Calculated properties

Crystal; Space group; Theory; Relative change in magnetic moment per unit volumetric strain, (dM/M)/(dV/V); Bulk modulus of elasticity [GPa]
SnNb2F11; Ibam; r²SCAN; 0.02; 52.9
Mn2Pt5Cu; I4/mmm; r²SCAN; 0.27; 214
Y2CoIrGa; Imm2; r²SCAN; 2.21; 110
Ca2RhN2; I4/mmm; r²SCAN; -0.51; 89.3
Mn3VSb2(PO4)6; R3; r²SCAN+U; 0.16; 42.8
Ni6SnTeSe; I4mm; r²SCAN; 4.85; 129
TiTa5; Cmmm; r²SCAN; 9.65; 179
Ti2VAl; P4/mmm; r²SCAN; 1.76; 125
BaLa(BO3)2; C2/c; r²SCAN; 0.19; 73.7
CrCoIr6; P-6m2; r²SCAN; 2.08; 311
YFe4Al; F-43m; r²SCAN; 1.05; 86.5
Mn2CrS6; C2/m; r²SCAN+rVV10; 0.37; 35.8
CaLaGe; P-62m; r²SCAN; 0.27; 48.2
Zr5AlSn2; I4/mcm; r²SCAN; 19.1; 110
Sc6AlSb2; P-62m; r²SCAN; 0.29; 72.9
Ba(BF4)3; P63/m; r²SCAN; 0.05; 6.5
V2RhPd3; Pmm2; r²SCAN; 4.27; 190
BaLa4Mg5; P4/mmm; r²SCAN; 9.14; 28.7
Ba6AuAs2; C2/m; r²SCAN+rVV10; -0.85; 12.6
Sc2CoAg; P4/mmm; r²SCAN; 1.22; 91.2
La5PtZn4; P4/mmm; r²SCAN; 3.63; 55.6
EuPtGe3; I4mm; r²SCAN; 0.03; 94.6
Y2FeSn2; C2/m; r²SCAN; 0.54; 74.1
FeVO3; P21/c; r²SCAN+U; 0.15; 160